## an extra H atom in amorphous TiSi, in one cell, at the most stable site, with nearby atoms Ti 1.84, Ti 1.90, Ti 1.94, Ti 1.96 Å away, without zero-point energy
PBEsol on rescaled r²SCAN geometries results
remark: not checked against measurements; a learned potential made the glass
lowest site solution energy per atom referenced to gaseous H2: -0.68 eV

## model native oxide of Cu: Cu2O(100), bridging OH coverage 5.6 per nm², reaction O-H* + Ru(EtCp)(dmpd) → O-Ru(EtCp)* + Hdmpd (Ru(EtCp)(dmpd) = (2,4-dimethylpentadienyl)(ethylcyclopentadienyl)ruthenium), 1.43 nm² cell, gas at 10 Pa
transition-state theory on optB88-vdW//r²SCAN+rVV10 results
remark: r2SCAN+rVV10 missed its lab check on sticking probabilities; crowded by its periodic images; the saddle may be that of another motion
log10 of net reaction events per site per second at 150 °C, disregarding competing reactions: -2.8
log10 of net reaction events per site per second at 250 °C, disregarding competing reactions: -2.6
log10 of net reaction events per site per second at 350 °C, disregarding competing reactions: -2.4
log10 of net reaction events per site per second at 450 °C, disregarding competing reactions: -2.3

## bare Au(111) surface, ordered monolayer of the phosphonic acid C12H27O3P (R-PO(OH)2 → RPO3* + H2, R = dodecyl), 3.43 molecules per nm², 1 per cell
rev-vdW-DF2 results
remark: this kind of calculation missed its lab check; such changes were mostly too negative; without the herringbone reconstruction
work-function modification Δϕ due to the coating: -0.08 eV

## amorphous SiO2 with 4.1 OH per 100 Å² of surface, reaction O-H* + MoCl5 → O-MoCl4* + HCl at a full inhibitor layer of HCOOH (bound by HCOOH + OH* → CHO2* + H2O; 4.1 per nm²), less one molecule per cell,, 1.45 nm² cell, gas at 10 Pa
transition-state theory on optB88-vdW//r²SCAN+rVV10 results
remark: not checked against measurements; one patch of a glass that a learned potential made; the slab has a lower form; with estimated vibrations
log10 of net reaction events per site per second at 250 °C, disregarding competing reactions: -7.4
log10 of net reaction events per site per second at 400 °C, disregarding competing reactions: -6.0
log10 of net reaction events per site per second at 550 °C, disregarding competing reactions: -5.1

## interstitial B at the metastable form of the coincidence interface of Al-terminated θ-CuAl2(001) with N-terminated WC-type TaN(0001), one solute atom per 1.08 nm², matched at 3:15 surface cells, rotated by 15°, TaN strained by 0.1% and -3.7%
r2SCAN results
remark: not checked against measurements; an idealized interface, with no sites tried inside the TaN; the clean interface may be only metastable; a lower structure may exist
segregation energy of the most favorable segregation site, with respect to an interstitial site in bulk CuAl2 (negative for binding): -0.43 eV

## OH-terminated a-MoO3 (4.1 OH/nm²) as a model for molybdenum native oxide, tetrakis(dimethylamido)hafnium adsorbed on a full inhibitor layer of aniline (bound by aniline + OH* → C6H6N* + H2O; 2.7 per nm²), 1.46 nm² cell
r²SCAN+rVV10 results
remark: not checked against measurements; one patch of a glass that a learned potential made
ΔE_ads for the molecularly adsorbed state (negative = stable): -1.92 eV

## bare Ru(0001) surface, ordered monolayer of the phosphonic acid C12H11O3P (R-PO(OH)2 → RPO3H* + ½ H2, R = biphenyl-4-yl)
optB88-vdW on rev-vdW-DF2 geometries results
remark: this kind of calculation missed its lab check
grafting density giving the lowest per-molecule energy (of 3.17, 3.97 and 4.54): 3.97 molecules/nm²

## substitutional Pt on one Si site 4.6 Å below the Si-terminated NiSi2(111) surface
rev-vdW-DF2 results
signed vertical distance of Pt above the clean slab's top atoms: -4.62 Å
off-site displacement of Pt: 0.00 Å
r(Pt–nearest Ni): 2.53 Å
r(Pt–nearest Si): 2.57 Å
q_Bader(Pt): -0.90 e
maximum host-atom displacement: 0.26 Å